## MgY$_{6}$Ru$_{5}$ (space group Immm)
MACE-MPA-0 (machine-learned potential) results
formation energy: -0.28 eV per atom

## Mg6Sb2N (space group Fm-3m)
DFT (r2SCAN) results
formation energy: -0.46 eV per atom

## HfNb$_{2}$N (space group P4/nmm)
DFT-PBEsol results
formation energy: -0.89 eV per atom

## Sr2Pd2Bi3 (space group C2/m)
DFT (r2SCAN) results
formation energy: -0.63 eV per atom

## Sc8AlInSe2S4 (space group C2/m)
PET-OMAD-S (machine-learned potential) results
formation energy: -1.46 eV per atom

## BaSe2 (space group C2/c)
DFT (LDA) results
formation energy: -1.41 eV per atom

## Sc$_{2}$Pd$_{2}$Ge (space group C2/c)
PET-OMat-S (machine-learned potential) results
formation energy: -0.88 eV per atom

## Pd$_{2}$AgSn (space group Fm$\bar{3}$m)
DFT-PBEsol results
formation energy: -0.41 eV per atom

## LaC8 (space group P6/mmm)
DFT-PBEsol results
formation energy: -0.11 eV per atom

## Ba$_{2}$CdAs$_{2}$ (space group Ibam)
hybrid DFT (HSE06) results
formation energy: -1.06 eV per atom

## Ta$_{3}$NbS$_{8}$ (space group R3m)
optPBE-vdW results
formation energy: -1.20 eV per atom

## Ga$_{3}$Al$_{2}$B$_{3}$P$_{8}$ (space group P222)
DFT-PBEsol results
formation energy: -0.26 eV per atom

## Mg$_{3}$La$_{3}$Au$_{2}$In (space group P$\bar{6}$2m)
DFT-PBEsol results
formation energy: -0.54 eV per atom

## CsGaBr$_{4}$ (space group Pnma)
DFT-PBEsol results
formation energy: -1.38 eV per atom

## In$_{2}$CrAlO$_{6}$ (space group R3)
DFT (r2SCAN) results
formation energy: -2.30 eV per atom

## Ca2SCl2 (space group R-3m), sheet, 1 layer
rev-vdW-DF2 results
formation energy: -2.46 eV per atom